Calculated properties

formula	space group	functional	result
CuF$_{6}$Pt	P-1, #2	r2SCAN	bulk over shear modulus 2.48; longitudinal sound speed 3.30 km/s; transverse sound speed 1.69 km/s; mean sound speed 1.89 km/s; Debye temperature 245 K; minimum lattice thermal conductivity 0.70 W/(m K)
GaHfRu$_{2}$	P4/mmm, #123	r2SCAN	bulk modulus 216 GPa